formula & space group & method & result \\
\hline
ThB6 & Pm-3m & DFT-r2SCAN & softest optical mode frequency at q = 0 (negative if unstable) 180.4 1/cm \\
IrRhNiAl$_{3}$ & P3m1, trigonal & DFT-PBEsol & DOS near E$_{F}$ (about ±0.2 eV) 0.535 states/eV per atom; intraband plasma frequency ω$_{p}$ (isotropic average) 5.117 eV; ω$_{p}$ (basal plane) 5.192 eV; Drude plasma frequency for light polarized along c 4.963 eV; ρ × λ (directional average) 11.58 10⁻¹⁶ Ω m²; in-plane ρλ product 11.24 10⁻¹⁶ Ω m² \\